Calculated properties

Crystal	Space group	Functional	Result
Y₄GaSi₃	Cm, no. 8	r2SCAN meta-GGA	crystal density 4.751 g/cc; mean NN distance 2.742 Å; a 8.607 Å; unit-cell parameter b 7.785 Å; c 5.735 Å; angle between the a and c axes of the conventional cell 112.0 °
Mn₃Pd	Pm3̄m, no. 221	DFT (PBEsol)	crystal density 9.847 g/cc; mean NN distance 2.529 Å; a 3.576 Å; mean Pd-site bond distance (CN = 12) 2.529 Å